Calculated properties

## fingerite (Cu11V6O26)
DFT-r2SCAN results
elastic constant (C11): 117 GPa
elastic constant (C12): 42.3 GPa
elastic constant (C13): 74.7 GPa
elastic constant (C22): 116 GPa
elastic constant (C23): 60.3 GPa
elastic constant (C33): 224 GPa

## Ir5In2Sn5 (I4mm, no. 107)
DFT-r2SCAN results
elastic constant (C11): 245 GPa
elastic constant (C12): 131 GPa
elastic constant (C13): 102 GPa
elastic constant (C33): 236 GPa
elastic constant (C44): 52.6 GPa
elastic constant (C66): 93.5 GPa

## La6Co2Pd (P-31m, no. 162)
r2SCAN+rVV10 results
elastic constant (C11): 38.6 GPa
elastic constant (C12): 15.3 GPa
elastic constant (C13): 10.9 GPa
elastic constant (C33): 26.8 GPa
elastic constant (C44): 3.2 GPa
elastic constant (C15): 2.8 GPa

## Li7TaO6 (R3, no. 146)
DFT-r2SCAN results
elastic constant (C11): 172 GPa
elastic constant (C12): 62.8 GPa
elastic constant (C13): 66.6 GPa
elastic constant (C33): 194 GPa
elastic constant (C44): 82.0 GPa
elastic constant (C14): 9.5 GPa

## Eu2SiS4 (P21/m, no. 11)
DFT-r2SCAN results
elastic constant (C46): -4.2 GPa

## bcc Nd (Im-3m, no. 229)
DFT-r2SCAN results
remark: elastically unstable
elastic constant (C11): 29.0 GPa
elastic constant (C12): 34.7 GPa
elastic constant (C44): 16.2 GPa

## TeSeO4 (Cc, no. 9)
DFT-r2SCAN results
elastic constant (C44): 29.2 GPa
elastic constant (C55): 45.8 GPa
elastic constant (C66): 25.1 GPa
elastic constant (C15): 53.8 GPa
elastic constant (C25): -1.0 GPa
elastic constant (C35): 17.1 GPa

## Ca4ZrN4 (P-1, no. 2)
DFT-r2SCAN results
elastic constant (C44): 31.1 GPa
elastic constant (C55): 40.6 GPa
elastic constant (C66): 49.1 GPa
elastic constant (C14): -4.8 GPa
elastic constant (C15): -9.8 GPa
elastic constant (C16): -5.2 GPa

## CsAtF2 (R-3m, no. 166)
DFT-r2SCAN results
remark: elastically unstable
elastic constant (C11): 19.1 GPa
elastic constant (C12): 10.5 GPa
elastic constant (C13): 11.5 GPa
elastic constant (C33): 17.8 GPa
elastic constant (C44): -0.7 GPa
elastic constant (C14): -0.2 GPa

## SrNi2(PO4)2 (P-1)
r2SCAN+U results
elastic constant (C24): 0.8 GPa
elastic constant (C25): 9.0 GPa
elastic constant (C26): 10.3 GPa
elastic constant (C34): 3.7 GPa
elastic constant (C35): 7.9 GPa
elastic constant (C36): 0.6 GPa

## CrFe3As4 (Pm, no. 6)
DFT-r2SCAN results
elastic constant (C11): 155 GPa
elastic constant (C12): 46.0 GPa
elastic constant (C13): 51.8 GPa
elastic constant (C22): 121 GPa
elastic constant (C23): 32.8 GPa
elastic constant (C33): 139 GPa

## CrRh4CuAl2 (P4/mmm, no. 123)
DFT-r2SCAN results
elastic constant (C11): 363 GPa
elastic constant (C12): 101 GPa
elastic constant (C13): 174 GPa
elastic constant (C33): 289 GPa
elastic constant (C44): 132 GPa
elastic constant (C66): 63.5 GPa